Calculated properties

Task: estimate the HSE06 (relaxed in HSE06) + transition-state theory with r2SCAN prefactors result for an O vacancy in amorphous InGaZnO4 of low density (5.24 g/cm³) (168-atom sample no. 1) (remark: a learned potential made the glass; not checked against measurements; corrected for the glass's own relaxation).
Answer: log10 of the defect's diffusivity in cm²/s (charge +2, at 100 °C) -20.0, log10 of the defect's diffusivity in cm²/s (charge +2, at 200 °C) -16.2, log10 of the defect's diffusivity in cm²/s (charge +2, at 300 °C) -13.7 and log10 of the defect's diffusivity in cm²/s (charge +2, at 400 °C) -12.1